Computed values

We ran r2SCAN+rVV10 on (10-10)-oriented β-phase Si₃N₄ with 3 Br in place of each of 3.0 N atoms per nm² of its originally bare surface (in-plane supercell area: 1.32 nm2) (remark: a rebuilt layer, which a real surface needn't reach; from a provisional projection; this coverage is unstable against its neighbours, or a lower structure was missed) and found that its arithmetic mean of the Br-Si ICOHP over added Br atoms bonded to 1 Si is -7.08 eV and its mean Br-Si bond order (ICOBI) for added Br bonded to 1 Si is 0.94.